DFT results

Task: estimate the r2SCAN + SOC result for Y2Ni16Zn (R3m).
Answer: magnetocrystalline anisotropy coefficient 0.99 MJ/m³, magnetic anisotropy energy (MAE) 0.091 meV per magnetic atom, magnetic anisotropy field H$_{K}$ 6.9 T, magnetic hardness parameter 3.08 and theoretical maximum energy product 26 kJ/m³

Task: estimate the r2SCAN with HSE06 band edges result for vanadium incorporated on the aluminum sublattice in kyanite (Al$_{2}$SiO$_{5}$) (2i, frac. coords. 0.45 0.7 0.7, growth conditions minimizing the defect's E$_{form}$).
Answer: formation energy with the Fermi level at midgap 0.27 eV

Task: estimate the r²SCAN result for K$_{2}$AuOH (P2$_{1}$/m, no. 11).
Answer: EFG V$_{zz}$ (Au) -5.65 ×10²¹ V/m², (V$_{xx}$ − V$_{yy}$)/V$_{zz}$ at the Au site 0.51, Au quadrupolar coupling constant C$_{Q}$ (absolute value) 74.8 MHz and highest Au NQR frequency 39.0 MHz

Task: estimate the r²SCAN result for the 189Os Mössbauer parameters of Sc$_{3}$Os$_{2}$Al (P4/mmm, no. 123).
Answer: Os quadrupole interaction eQV_zz 1.65 mm/s, EFG V$_{zz}$ (Os) 2.32 ×10²¹ V/m² and (V$_{xx}$ − V$_{yy}$)/V$_{zz}$ at the Os site 0.00

Task: estimate the HSE06 + SOC result for free holes in Sn$_{2}$Sb$_{2}$Te$_{4}$S (P$\bar{3}$m1, no. 164).
Answer: maximum PF/τ at 300 K with a Seebeck coefficient of at least 100 μV/K in magnitude 15 ×10¹⁰ W/(m K² s)

Q: What does r²SCAN give for the 193Ir Mössbauer parameters of Mg$_{2}$NbIr$_{2}$ (Cmmm, no. 65)?
A: The QS(Ir) is 0.88 mm/s, the EFG V$_{zz}$ (Ir) is 5.52 ×10²¹ V/m² and the (V$_{xx}$ − V$_{yy}$)/V$_{zz}$ at the Ir site is 0.43.

Task: estimate the r2SCAN with HSE06 band edges result for antimony incorporated on the germanium sublattice in Hf$_{3}$GeO$_{8}$ (P$\bar{4}$3m, no. 215) (Δμ at the growth limit of lowest defect ΔH$_{f}$).
Answer: formation energy with the Fermi level at midgap 0.95 eV

Task: estimate the r2SCAN+rVV10 with HSE06 band edges result for a vacancy on the oxygen sublattice in cubic antiperovskite K$_{3}$OI (Δμ at the growth limit of lowest defect ΔH$_{f}$) (remark: further charges may be stable).
Answer: formation energy with the Fermi level at midgap 0.17 eV

Task: estimate the r²SCAN result for Ca$_{8}$Mg$_{2}$Pt (C2/m, no. 12).
Answer: EFG V$_{zz}$ (Pt) -23.7 ×10²¹ V/m² and (V$_{xx}$ − V$_{yy}$)/V$_{zz}$ at the Pt site 0.23

Task: estimate the r2SCAN shifted to the HSE06 gap result for CrAmOS$_{2}$ (C2/m, no. 12).
Answer: direct absorption onset at α = 10 μm⁻¹ 1.82 eV

Task: estimate the HSE06 + SOC result for n-type carriers in Ba$_{3}$SrMo$_{4}$O$_{16}$ (P1, no. 1).
Answer: maximum power factor per unit relaxation time (PF/τ) at 600 K 9.3 ×10¹⁰ W/(m K² s) and maximum power factor per unit relaxation time (PF/τ) at 900 K 11 ×10¹⁰ W/(m K² s)

Task: estimate the r2SCAN+rVV10 with HSE06 band edges result for fluorine incorporated on the oxygen sublattice in benzene chromium tricarbonyl (P2$_{1}$/m, no. 11) (4f site at (0.43, 0.06, 0.28)).
Answer: classical activation energy for non-radiative electron capture by a centre of charge +1 0.57 eV